Computed values

an antiparallel bilayer of MgCl2 on PtSe2 in AbC AcB stacking (sites lettered from the bottom, anions in capitals, strained to a common lattice) was studied in r²SCAN+rVV10 (remark: not checked against measurements), where its valence band maximum relative to the vacuum above (at 0.10 of the way from Γ to K) equals -5.724 eV, its share of the valence band maximum on layer 1 from the bottom equals 100 %, its share of the valence band maximum on layer 2 from the bottom equals 0.00 %, its conduction band minimum relative to the vacuum above (at 0.44 of the way from Γ to M) equals -4.170 eV, its share of the conduction band minimum on layer 1 from the bottom equals 99 % and its share of the conduction band minimum on layer 2 from the bottom equals 1 %.

a bilayer of GaSe-type Ga2SeTe (Se-Ga-Ga-Te from the bottom) on SnSe2 in AbC BccB stacking (site order bottom to top, uppercase = anion, coherently strained layers) was studied in rev-vdW-DF2 (remark: not checked against measurements; rough, as the gap is nearly or fully closed), where its valence band maximum relative to the vacuum above equals -5.094 eV and its conduction band minimum relative to the vacuum above equals -5.057 eV.

single-layer AgBiP$_{2}$S$_{6}$ with the CuInP$_{2}$S$_{6}$ structure (relaxed from a polar start, dipole up) was studied in DFT-PBEsol (remark: not checked against measurements), where its valence band maximum relative to the vacuum above equals -6.021 eV and its conduction band minimum relative to the vacuum above equals -4.040 eV.

Within r²SCAN+rVV10, a bilayer of ZrSSe (Se-Zr-S from the bottom) on PtSe2 in AbC AbC stacking (sites lettered from the bottom, anions in capitals, strained to a common lattice) (remark: not checked against measurements) is found to have a valence band maximum relative to the vacuum above (at 0.24 of the way from Γ to K) of -5.817 eV, a share of the valence band maximum on layer 1 from the bottom of 79 %, a share of the valence band maximum on layer 2 from the bottom of 21 %, a conduction band minimum relative to the vacuum above (at M) of -5.194 eV, a share of the conduction band minimum on layer 1 from the bottom of 1 % and a share of the conduction band minimum on layer 2 from the bottom of 99 %.

a bilayer of H-MoSeTe (Te-Mo-Se from the bottom) on H-MoSeTe (Se-Mo-Te from the bottom) in AbA BaB stacking (sites labeled bottom to top, uppercase for anions and lowercase for cations) was studied in optB86b-vdW (remark: not checked against measurements), where its valence band maximum relative to the vacuum above equals -5.599 eV and its conduction band minimum relative to the vacuum above equals -4.536 eV.

α-In$_{2}$Se$_{3}$-structured bilayer In$_{2}$S$_{3}$ with cation coordination 4-6-6-4 and site sequence AbBcA BaCcB from bottom to top (2 GPa pressure applied perpendicular to the layers, first letter is the lowest site, anion sites in capitals) was studied in rev-vdW-DF2 with spin-orbit coupling (remark: not checked against measurements; a layer's own planes slip at some shifts, so it may keep its form only by symmetry), where its valence band maximum relative to the vacuum above (at 0.41 of the way from Γ to K) equals -5.427 eV, its share of the valence band maximum on layer 1 from the bottom equals 50 %, its share of the valence band maximum on layer 2 from the bottom equals 50 %, its conduction band minimum relative to the vacuum above (at Γ) equals -4.720 eV, its share of the conduction band minimum on layer 1 from the bottom equals 50 % and its share of the conduction band minimum on layer 2 from the bottom equals 50 %.

Within optB86b-vdW, the AbbA BaC-stacked PtSSe/GaS heterobilayer with PtSSe on top, ordered Se-Pt-S from the bottom (site order bottom to top, uppercase = anion, coherently strained layers) (remark: not checked against measurements) is found to have a valence band maximum relative to the vacuum above of -6.495 eV and a conduction band minimum relative to the vacuum above of -4.983 eV.

Within r²SCAN+rVV10, a single GaSe-type AlS layer on a single HfS$_{2}$ layer in antiparallel orientation and AbC AccA registry (site order bottom to top, uppercase = anion, coherently strained layers) (remark: not checked against measurements) is found to have a valence band maximum relative to the vacuum above (at 0.30 of the way from Γ to K) of -6.296 eV, a share of the valence band maximum on layer 1 from the bottom of 10 %, a share of the valence band maximum on layer 2 from the bottom of 90 %, a conduction band minimum relative to the vacuum above (at M) of -5.136 eV, a share of the conduction band minimum on layer 1 from the bottom of 99 % and a share of the conduction band minimum on layer 2 from the bottom of 1 %.

a bilayer of α-In2Se3-type Al2Se3 (fourfold side down) in AbBcA CaAbC stacking (sites labeled bottom to top, uppercase for anions and lowercase for cations) was studied in r²SCAN+rVV10 (remark: not checked against measurements; rough, as the gap is nearly or fully closed), where its valence band maximum relative to the vacuum above (at 0.24 of the way from Γ to M) equals -6.855 eV, its share of the valence band maximum on layer 1 from the bottom equals 0.00 %, its share of the valence band maximum on layer 2 from the bottom equals 100 %, its conduction band minimum relative to the vacuum above (at M) equals -6.727 eV, its share of the conduction band minimum on layer 1 from the bottom equals 100 % and its share of the conduction band minimum on layer 2 from the bottom equals 0.00 %.

Within HSE06 on r²SCAN+rVV10 geometries, two GaSe-type In$_{2}$SSe layers, S-In-In-Se (from the bottom) on Se-In-In-S (from the bottom), AbbA BaaB stacked (sites labeled bottom to top, uppercase for anions and lowercase for cations) (remark: not checked against measurements) is found to have a valence band maximum relative to the vacuum above (at 0.11 of the way from Γ to K) of -6.346 eV, a share of the valence band maximum on layer 1 from the bottom of 50 %, a share of the valence band maximum on layer 2 from the bottom of 50 %, a conduction band minimum relative to the vacuum above (at Γ) of -4.225 eV, a share of the conduction band minimum on layer 1 from the bottom of 50 % and a share of the conduction band minimum on layer 2 from the bottom of 50 %.

Within HSE06 on r²SCAN+rVV10 geometries, AbbA BccB AbbA BaaB-stacked 4-layer GaS (sites labeled bottom to top, uppercase for anions and lowercase for cations) (remark: not checked against measurements) is found to have a valence band maximum relative to the vacuum above (at Γ) of -6.269 eV, a share of the valence band maximum on layer 1 from the bottom of 14 %, a share of the valence band maximum on layer 2 from the bottom of 38 %, a share of the valence band maximum on layer 3 from the bottom of 36 %, a share of the valence band maximum on layer 4 from the bottom of 12 % and a conduction band minimum relative to the vacuum above (at M) of -3.714 eV.

a bilayer of ZrSSe (S-Zr-Se from the bottom) on HfSe2 in AbC AcB stacking (sites lettered from the bottom, anions in capitals, strained to a common lattice) was studied in r²SCAN+rVV10 (remark: not checked against measurements), where its valence band maximum relative to the vacuum above (at Γ) equals -5.941 eV, its share of the valence band maximum on layer 1 from the bottom equals 99 %, its share of the valence band maximum on layer 2 from the bottom equals 1 %, its conduction band minimum relative to the vacuum above (at M) equals -5.209 eV, its share of the conduction band minimum on layer 1 from the bottom equals 3 % and its share of the conduction band minimum on layer 2 from the bottom equals 97 %.

SnS-structured monolayer SiSe (polar input structure, geometry optimized) was studied in DFT (LDA) (remark: not checked against measurements; another form is lower than the polar one), where its valence band maximum relative to the vacuum above equals -4.017 eV and its conduction band minimum relative to the vacuum above equals -3.690 eV.

Within rev-vdW-DF2, 6L WS$_{2}$ with layer sequence AbA–BcB–CaC–BcB–AbA–BcB (bottom to top) (sites labeled bottom to top, uppercase for anions and lowercase for cations) (remark: not checked against measurements) is found to have a valence band maximum relative to the vacuum above of -5.329 eV and a conduction band minimum relative to the vacuum above of -4.287 eV.

Within rev-vdW-DF2, the AbC AbC stacking configuration of the parallel MgCl$_{2}$-on-ZrS$_{2}$ bilayer (site order bottom to top, uppercase = anion, coherently strained layers) (remark: not checked against measurements) is found to have a valence band maximum relative to the vacuum above of -6.479 eV and a conduction band minimum relative to the vacuum above of -5.397 eV.

Within optB86b-vdW, a bilayer of GaSe-type GaInS2 (S-In-Ga-S from the bottom) on SnS2 in AbC AbbA stacking (site order bottom to top, uppercase = anion, coherently strained layers) (remark: not checked against measurements) is found to have a valence band maximum relative to the vacuum above of -6.217 eV and a conduction band minimum relative to the vacuum above of -5.035 eV.